Calculated properties

When ε-Ag3Sn (Pmmn) (-1% biaxial strain in the (100) plane) is calculated with GGA-PBEsol, the density of electronic states g(E) within roughly 0.2 eV on either side of the Fermi level is 0.272 states/eV per atom, the strain energy Es is 1.474 meV per atom and the average in-plane stress (σxx + σyy)/2 (tensile > 0) is -1.311 GPa.

We ran BEEF-vdW on monoclinic BaCoSeSO₈ (Cm) (spins up-up-down) (remark: doubtful) and found that its ΔE with respect to the parallel-spin start is 9.604 meV per Co atom.

We ran GGA-PBEsol on cubic IrRu₇ (Fm3̄m) and found that its ΔEf is 0.07 eV atom⁻¹.

We ran r²SCAN+rVV10 on AlSCl (R3m) (+1.6% uniaxial strain along [11-20]) and found that its V/N is 23.1 Å³/atom.